{"formula": "Er-doped wurtzite GaN with Er on 4.17% of cation sites", "case": "zero pressure, one Ga46Er2N48 SQS", "xc": "HSE06 hybrid DFT", "remark": "the same calculation in r2SCAN+rVV10 missed its lab check", "optical permittivity perpendicular to c": 5.16, "optical permittivity along c": 5.29}
{"formula": "Gd-doped wurtzite Ga0.75Sc0.25N with Gd on 8.33% of cation sites", "case": "zero pressure, one Ga32Sc12Gd4N48 SQS", "xc": "DFT-LDA", "remark": "the same calculation in r2SCAN+rVV10 missed its lab check", "optical permittivity perpendicular to c": 6.33, "optical permittivity along c": 6.47}
{"formula": "wurtzite-phase AlN in which phosphorus occupies 4.17% of the anion positions", "case": "Al48P2N46 cell at its equilibrium lattice parameters", "xc": "r²SCAN+rVV10", "remark": "this method missed its lab check", "optical permittivity perpendicular to c": 4.39, "optical permittivity along c": 4.65}
{"formula": "wurtzite-structure ZnO containing 8.33 at.% lithium and 8.33 at.% boron relative to total cations", "case": "zero pressure, one Zn40Li4B4O48 SQS", "xc": "DFT (PBEsol)", "remark": "the same calculation in r2SCAN+rVV10 missed its lab check", "optical permittivity perpendicular to c": 4.54, "optical permittivity along c": 4.64}
{"formula": "wurtzite Al0.75Sc0.25N with compensating vacancies on 2.08% of the cation sites and compensating vacancies on 2.08% of the N sites", "case": "stress-free, one quasi-random Al35Sc12N47 cell", "xc": "r²SCAN+rVV10", "remark": "this method missed its lab check", "optical permittivity perpendicular to c": 4.83, "optical permittivity along c": 5.11}
{"formula": "Gd-doped wurtzite Al0.75Sc0.25N with Gd on 16.7% of cation sites", "case": "zero pressure, one Al28Sc12Gd8N48 SQS", "xc": "DFT-LDA", "remark": "the same calculation in r2SCAN+rVV10 missed its lab check", "optical permittivity perpendicular to c": 5.83, "optical permittivity along c": 6.04}
{"formula": "B-doped wurtzite GaN with B on 4.17% of cation sites", "case": "(0001)-oriented film at 0% biaxial strain, single Ga46B2N48 special quasirandom structure", "xc": "DFT (PBEsol)", "remark": "the same calculation in r2SCAN+rVV10 missed its lab check", "optical permittivity perpendicular to c": 5.83, "optical permittivity along c": 6.02}
{"formula": "wurtzite-structure AlN alloyed with In at 16.7% cation-site occupancy, In atoms filling entire columns along c", "case": "Al40In8N48 cell at its equilibrium lattice parameters", "xc": "HSE06 hybrid DFT", "remark": "the same calculation in r2SCAN+rVV10 missed its lab check", "optical permittivity perpendicular to c": 4.47, "optical permittivity along c": 4.65}
{"formula": "wurtzite AlN with Hf on 18.8% of the cation sites and compensating vacancies on 6.25% of the cation sites", "case": "stress-free, one quasi-random Al36Hf9N48 cell", "xc": "r2SCAN meta-GGA", "remark": "the same calculation in r2SCAN+rVV10 missed its lab check", "optical permittivity perpendicular to c": 4.76, "optical permittivity along c": 5.02}
{"formula": "wurtzite Al0.75Sc0.25N with Si on 4.17% of the cation sites and C on 4.17% of the anion sites", "case": "stress-free, one quasi-random Al34Sc12Si2C2N46 cell", "xc": "r2SCAN meta-GGA", "remark": "the same calculation in r2SCAN+rVV10 missed its lab check", "optical permittivity perpendicular to c": 4.88, "optical permittivity along c": 5.13}
{"formula": "wurtzite AlN with In on 8.33% of the cation sites and Lu on 8.33% of the cation sites", "case": "stress-free, one quasi-random Al40In4Lu4N48 cell", "xc": "r2SCAN meta-GGA", "remark": "the same calculation in r2SCAN+rVV10 missed its lab check", "optical permittivity perpendicular to c": 4.60, "optical permittivity along c": 4.79}
{"formula": "wurtzite Al0.67Sc0.33N with Be on 8.33% of the cation sites and O on 8.33% of the anion sites", "case": "stress-free, one quasi-random Al28Sc16Be4N44O4 cell", "xc": "r2SCAN meta-GGA", "remark": "the same calculation in r2SCAN+rVV10 missed its lab check", "optical permittivity perpendicular to c": 4.81, "optical permittivity along c": 5.09}
{"formula": "Mg-doped wurtzite ZnO with Mg on 50% of cation sites", "case": "(0001)-oriented film at +1% biaxial strain, single Zn24Mg24O48 special quasirandom structure", "xc": "DFT-LDA", "remark": "the same calculation in r2SCAN+rVV10 missed its lab check", "optical permittivity perpendicular to c": 3.69, "optical permittivity along c": 3.78}
{"formula": "wurtzite-phase Al0.67Sc0.33N in which phosphorus occupies 2.08% of the anion positions", "case": "zero pressure, one Al32Sc16PN47 SQS", "xc": "r²SCAN+rVV10", "remark": "this method missed its lab check", "optical permittivity perpendicular to c": 5.07, "optical permittivity along c": 5.36}
{"formula": "wurtzite-structure GaN containing 12.5 at.% magnesium and 4.17 at.% molybdenum relative to total cations", "case": "zero pressure, one Ga40Mg6Mo2N48 SQS", "xc": "r2SCAN meta-GGA", "remark": "the same calculation in r2SCAN+rVV10 missed its lab check", "optical permittivity perpendicular to c": 5.74, "optical permittivity along c": 6.04}
{"formula": "wurtzite-structure GaN containing 8.33 at.% strontium and 8.33 at.% titanium relative to total cations", "case": "zero pressure, one Ga40Sr4Ti4N48 SQS", "xc": "DFT-LDA", "remark": "the same calculation in r2SCAN+rVV10 missed its lab check", "optical permittivity perpendicular to c": 6.33, "optical permittivity along c": 6.61}
{"formula": "Y-doped wurtzite GaN with Y on 33.3% of cation sites", "case": "zero pressure, one Ga32Y16N48 SQS", "xc": "DFT-LDA", "remark": "the same calculation in r2SCAN+rVV10 missed its lab check", "optical permittivity perpendicular to c": 6.48, "optical permittivity along c": 6.52}
{"formula": "wurtzite AlN with Be on 12.5% of the cation sites and compensating vacancies on 4.17% of the N sites", "case": "stress-free, one quasi-random Al42Be6N46 cell", "xc": "HSE06 hybrid DFT", "remark": "the same calculation in r2SCAN+rVV10 missed its lab check", "optical permittivity perpendicular to c": 4.09, "optical permittivity along c": 4.26}
{"formula": "wurtzite-structure AlN containing 8.33 at.% magnesium and 4.17 at.% tantalum relative to total cations", "case": "zero pressure, one Al42Mg4Ta2N48 SQS", "xc": "HSE06 hybrid DFT", "remark": "the same calculation in r2SCAN+rVV10 missed its lab check", "optical permittivity perpendicular to c": 4.28, "optical permittivity along c": 4.48}
{"formula": "Cd-doped wurtzite ZnO with Cd on 25% of cation sites", "case": "zero pressure, one Zn36Cd12O48 SQS", "xc": "r2SCAN meta-GGA", "remark": "the same calculation in r2SCAN+rVV10 missed its lab check", "optical permittivity perpendicular to c": 4.95, "optical permittivity along c": 4.97}
{"formula": "wurtzite-phase ZnO in which selenium occupies 2.08% of the anion positions", "case": "Zn48O47Se cell at its equilibrium lattice parameters", "xc": "r²SCAN+rVV10", "remark": "this method missed its lab check", "optical permittivity perpendicular to c": 4.49, "optical permittivity along c": 4.56}
{"formula": "wurtzite AlN with Zn on 16.7% of the cation sites and Hf on 16.7% of the cation sites", "case": "stress-free, one quasi-random Al32Zn8Hf8N48 cell", "xc": "r²SCAN+rVV10", "remark": "this method missed its lab check", "optical permittivity perpendicular to c": 5.06, "optical permittivity along c": 5.28}
{"formula": "wurtzite-structure AlN containing 25 at.% calcium and 12.5 at.% tantalum relative to total cations", "case": "zero pressure, one Al30Ca12Ta6N48 SQS", "xc": "DFT-LDA", "remark": "the same calculation in r2SCAN+rVV10 missed its lab check", "optical permittivity perpendicular to c": 5.56, "optical permittivity along c": 5.82}
{"formula": "La-doped wurtzite Al0.75Sc0.25N with La on 16.7% of cation sites", "case": "(0001)-oriented film at +2% biaxial strain, single Al28Sc12La8N48 special quasirandom structure", "xc": "r2SCAN meta-GGA", "remark": "the same calculation in r2SCAN+rVV10 missed its lab check", "optical permittivity perpendicular to c": 5.66, "optical permittivity along c": 5.77}